Formula	Symmetry	Method	Result
monoclinic Na<sub>2</sub>O<sub>2</sub>Zn	P2<sub>1</sub>/c	DFT (r2SCAN)	density ρ 3.68 g/cm3; formation energy with respect to competing phases -4 meV/atom; E<sub>coh</sub> 3.40 eV/atom
tetragonal MgPd<sub>14</sub>Pt	P4/mmm	DFT (r2SCAN)	volume 15.0 Å³/atom